Simulation summary

At the scalar-relativistic Hartree-Fock level, an isolated Al⁰–Ga⁰ atom pair (for the lowest-energy unrestricted determinant found) (remark: unlike r2SCAN's) shows a 2M_S at R = 0.7 Å of 2.
According to r2SCAN, an O atom (bonded to 1 In, 1 Ga and 1 Zn; 3.40 Å from the defect) at an O vacancy holding one H (charge -1; as H on metal; the missing O was bonded to 2 In, 1 Ga and 1 Zn; nearest metals Zn at 1.6 Å, In at 2.0 Å, In at 2.7 Å, Ga at 3.3 Å and Zn at 3.4 Å) in amorphous InGaZnO4 of low density (5.53 g/cm³) (remark: not checked against measurements; a learned potential made the glass; metals trap two of the electrons, and in HSE06 such forms are almost never as stable as charge +1; includes a lasting rearrangement of the glass; without the cell's charged background, about 0.2 eV higher per unit of positive charge; with the core hole its sign may differ) has an O 1s binding energy shift in the initial-state approximation, relative to the O mean in the pristine film of -0.15 eV and an initial-state contribution to the O 1s binding energy shift, referenced to the same atom with no defect present of 0.10 eV.
According to HSE06, hydrogen interstitial close to the amorphous Al2O3/amorphous In3GaZn2O8 interface (amorphous Al2O3 layer, 5.8 Å away from interface 1, bonded to 1 oxygen when the charge is +1 and to 2 aluminum when it is -1) (remark: one site in one model; a metastable level; its depth differs with its charge; this method missed its lab check) has a (0/-1) charge transition level above the VBM of amorphous In3GaZn2O8 of 1.86 eV, a thermodynamic transition level (0/-1), energy below the conduction band minimum of amorphous In3GaZn2O8 of 0.41 eV, a (0/-1) charge transition level above the VBM of amorphous Al2O3 of 1.97 eV and a thermodynamic transition level (0/-1), energy below the conduction band minimum of amorphous Al2O3 of 3.47 eV.
At the r2SCAN level, an O atom (neighbours Ga at 1.84 Å (which has 4 O), Ga at 1.90 Å (5 O), Ga at 1.98 Å (6 O)) in In-Ga-O in the amorphous phase (In:Ga at. ratio 1:5) (defect-free, melt-quenched sample 1) (remark: not checked against measurements; a learned potential made the glass) shows an O 1s binding energy shift in the initial-state approximation, relative to the O mean in the pristine film of -0.20 eV.
At the ωB97X-D3(BJ) level, gaseous AsMe2(NCO)⁺ (doublet, cation of: (isocyanato)dimethylarsine) shows an E_ZPE of 2.405 eV.
According to transition-state theory with Eckart tunneling on r2SCAN-D4//ωB97X-D3(BJ), the reaction of MoO2F2 with HI to form MoO2FI and HF in the gas phase (remark: the same calculation in ωB97M-V missed its lab check on rates) has a log₁₀[k_∞(100 °C)/(cm³ molec⁻¹ s⁻¹)] of -19.0, a log₁₀[k_∞(200 °C)/(cm³ molec⁻¹ s⁻¹)] of -17.8, a log₁₀[k_∞(300 °C)/(cm³ molec⁻¹ s⁻¹)] of -17.0 and a log₁₀[k_∞(400 °C)/(cm³ molec⁻¹ s⁻¹)] of -16.4.
According to r2SCAN ΔSCF on r2SCAN+rVV10 geometries, a C atom (in CH3; bonded to 3 H, and to Ru of the surface; one of 2 alike) of reacted GaMe3 (split into CH3Ga (on Ru) and 2 × CH3 (on Ru)) on O-precovered Ru(0001) (0.25 ML, hcp sites, 2×2) (θ = 0.99 nm⁻²) (remark: not checked against measurements; other products may be lower) has a C 1s core-level shift relative to C bonded to 3 H and Ga in gas-phase GaMe3, with the work function of the adsorbate-free surface added of -1.95 eV, an initial-state part of the C 1s shift (relative to C bonded to 3 H and Ga in gaseous GaMe3, after adding the adsorbate-free surface's work function) of 0.98 eV and a final-state (screening) part of the C 1s shift (relative to C bonded to 3 H and Ga in gaseous GaMe3, after adding the adsorbate-free surface's work function) of -2.93 eV.
According to r2SCAN-D4//ωB97X-D3(BJ), the gas-phase EI fragmentation pathway CF2CFCF2 + e⁻ → [C2F3]⁺ + CF2 + 2e⁻ (parent molecule: pentafluoroallyl radical) (remark: not checked against measurements; a ground state's spin is unsure) has a thermodynamic threshold (T = 0 K) of 13.24 eV.
As measured, Si (Fd-3m) has a defect level above the valence band of 0.7 eV (for Ni, acceptor, second ionization level (E2)) and a defect level below the conduction band of 0.07 eV (for Ni, double acceptor, (-/2-), substitutional, activation enthalpy, DLTS). At the HISS level, Ni on a lattice site in Si (total magnetic moment 1 μB for q = -1 and 2 μB for q = -2) (remark: the spin is unsure; this method missed its lab check) shows a double acceptor level (-1/-2) above E_v of 1.12 eV and a double acceptor level (-1/-2) below E_c of 0.30 eV.
According to RPBE//rev-vdW-DF2, the reaction Al(Me-amd)I2* → Al(Me-amd)I* + I* on Al-terminated θ-CuAl2(001) (Me-amd: N,N'-dimethylacetamidinate) (remark: this method puts whole depositions too far uphill) has an energy change of the surface reaction, each species adsorbed on its own of -0.43 eV.
At the r2SCAN on HSE06 geometries level, the Cu–N complex (Cu(i)–N(O)) in low quartz (SiO2) (charge +2, spin 1, about C1 symmetry, nucleus: O with 2 Si at 1.63 to 1.67 Å, 3.46 Å from the atom with the most spin) (remark: the sign means little, as η is near 1) shows an e²qQ/h for ¹⁷O of -4.47 MHz.
At the ωB97M-V//ωB97X-D3(BJ) level, the gas-phase dissociative ionization e⁻ + AlCl2(NiPr2) → AlCl(NiPr2) + Cl⁺ + 2 e⁻ (remark: not checked against measurements) shows a thermodynamic threshold (T = 0 K) of 18.19 eV.
At the rev-vdW-DF2 level, the CHC adlayer on the Si-terminated NiSi2(111) surface (periodic surface cell of 1.15 square nanometres) (remark: not checked against measurements; the surface itself rearranges; at best metastable in rev-vdW-DF2; lies above a mixture of thinner and denser layers in rev-vdW-DF2) shows a mean formation energy per adsorbate at 11.3 per nm², against CH4(g) and H2(g) of 3.90 eV.
At the RPBE on rescaled rev-vdW-DF2 geometries level, one I atom filling a single Ta vacancy 4.0 Å beneath the Al-terminated (110) facet of Al3Ta (I displaced from the lattice site after relaxation) (remark: the same calculation in rev-vdW-DF2 missed its lab check on pure metals; a host atom moved far off its site) shows a substitution energy of I for Ta (I referenced to gas-phase HI minus ½ H2, Ta to solid Ta) of 4.87 eV.
According to r2SCAN, the P–F complex (P(C)–F(C)) in 4H-SiC (4H phase, q = +2, C lattice site with 4 C–Si distances of 1.89 Å) (remark: such values missed their lab check; the frozen core may make Si's shifts 10 to 20% too large) has a Si 2p binding energy shift relative to defect-free bulk in the initial-state approximation (single atom 1.9 Å from the defect centre) of 0.75 eV, a Si 2p binding energy shift relative to defect-free bulk in the initial-state approximation (single atom 2.4 Å from the defect centre) of 1.84 eV, an average initial-state Si 2p core-level shift (CLS, binding-energy scale) from pristine bulk for 2 atoms in the shell 2.5 Å from the defect center, lower in value of the shell's 2 environments of 0.82 eV, an initial-state Si 2p core-level binding energy shift relative to the pristine crystal for an atom 2.5 Å from the defect center (higher value of 2 inequivalent site types at that distance) of 1.82 eV, a Si 2p binding energy shift relative to defect-free bulk in the initial-state approximation (single atom 2.9 Å from the defect centre) of 0.86 eV and a Si 2p binding energy shift relative to defect-free bulk in the initial-state approximation (single atom 3.4 Å from the defect centre) of 0.80 eV.
At the PBEsol on HSE06 geometries level, F on As's site in zinc-blende GaAs in F-43m (charge +1, spin 1/2, about Cs symmetry, nucleus: Ga with 3 As at 2.45 to 2.48 Å, with the most spin) (remark: this charge is never the stable one; the isotropic part lacks core polarization) shows a Fermi contact term for ⁶⁹Ga of 1073 MHz and a ⁶⁹Ga anisotropic hyperfine parameter b (A∥ = a + 2b) of 63.5 MHz.